Simulation summary

Q: What does GGA-PBEsol give for orthorhombic Sn₄As₃Se (Cmmm)?
A: The average volume per atom is 23.9 A^3/atom.

Q: What does HSE give for the (010) facet of orthorhombic intermetallic Au₄CuGa₂ (Pbam) (12.0 Å thick) (remark: doubtful: it includes the strain energy of another functional's geometry)?
A: The specific surface energy is 1.06 J/m².

Q: What does HSEsol give for monoclinic Hf₆Ni₂CO (C2/m)?
A: The mean density of states in a window of roughly ±0.4 eV centred on EF is 0.358 states/eV per atom.

Q: What does GGA-PBEsol give for monoclinic intermetallic CrAl₅ (C2/c)?
A: The mean density of states in a window of roughly ±0.4 eV centred on EF is 0.371 states/eV per atom.

Task: estimate the HSE result for the (112̄0) facet of hexagonal gold copper gallium oxide (AuCuGa₂O₄) (P6̄m2) (7.5 Å thick).
Answer: ionization potential (IP) 5.04 eV

Q: What does HSE give for the (110) facet of orthorhombic GaAlNP (Pmc2₁) (9.1 Å thick)?
A: The theoretical direct band gap is 2.374 eV.

Task: estimate the r²SCAN result for the (010) surface of RuRhPtAl3 (Amm2) (4.2 Å film).
Answer: work function φ 4.87 eV

Q: What does MS1 give for Ir substituting for Fe (next to 8 Fe) in Fe3Al (Fm-3m) (1 in 24)?
A: The mean density of states in a window of roughly ±0.4 eV centred on EF is 0.842 states/eV per atom, the near-EF spin polarization is -46.67 %, the total spin moment per cell is 54.82 Bohr magnetons and the largest single-site spin moment (m_max) is 2.526 Bohr magnetons.

Q: What does SOGGA give for a neutral copper-site vacancy (site 1 of 2) in monoclinic intermetallic YCuAl₂ (C2/m) (36-atom simulation cell)?
A: The mean density of states in a window of roughly ±0.4 eV centred on EF is 0.553 states/eV per atom.

Q: What does N12 give for monoclinic Bi₆Te₇S (Cm) (remark: doubtful: it includes the strain energy of another functional's geometry)?
A: The enthalpy of mixing ΔH_mix from the R3̄m end members Bi₃Te₄ and Bi₃S₄ is 15.29 meV atom⁻¹.

Q: What does MACE-MPA-0 (machine-learned potential) give for the (110) surface of MnAu4Ag (P4/mmm) (9.5 Å film) (remark: not the ground state)?
A: The specific surface energy is 0.70 J/m².

Task: estimate the r²SCAN result for Si substituting for As in FrRb2Ag3As2 (R-3m) (1 in 8) (remark: doubtful).
Answer: c lattice constant 22.10 angstrom